vdW-DF2 predicts that W3Hf2Ta3C8 (P2/m) (remark: doubtful: it includes the strain energy of another functional's geometry) has a formation energy of -0.34 eV per atom. LDA gives MnPtGe (P6_3/mmc) (remark: without LO-TO splitting) a highest zone-center phonon frequency of 244 cm⁻¹. PBEsol predicts that Na2InAlS4 (I-4) has a formation energy of -1.04 eV per atom. r2SCAN predicts that Hf3Ge2 (P4/mbm) (at 2.5 GPa) has a volume of 18.4 Å³ per atom. WC gives PtN2 (Pa-3) (+0.8% biaxial strain in the (001) plane) (remark: doubtful) a hole mass (harmonic mean over directions) of 0.257 m_e. HISS+SOC gives V2CSb (P6_3/mmc) (+4.5% biaxial strain in the (0001) plane, other dimensions held) a calculated band gap of 0.00 eV. r2SCAN+D3(BJ) predicts that CH4N2O (Pnma) has a volume of 7.9 Å³ per atom. PBEsol gives Fr2TeCl6 (Fm-3m) (+0.8% biaxial strain in the (110) plane) (remark: doubtful) a mean electron effective mass of 0.66 electron masses.